Simulation summary

MnGa2Al (Fm-3m)
functional: rSCAN
remark: not the ground state
net magnetic moment: 1.0 μB/atom

Mn5FeGa2O12 (Cm)
functional: r²SCAN
net magnetic moment: 1.1 μB/atom

MnSe, freestanding sheet, on the lattice of FeSe
functional: PBE
net magnetic moment: 0.7 μB/atom

Sr2RuTaO6 (P4/mmm, No. 123), +0.75% uniaxial strain along [110]
functional: LDA
net magnetic moment: 0.1 μB/atom